Calculated properties

| Crystal | Symmetry | Functional | Lowest optical phonon at the zone centre (negative if imaginary) [cm⁻¹] |
|---|---|---|---|
| ZnGaBi | F-43m | GGA-PBEsol | 87.21 |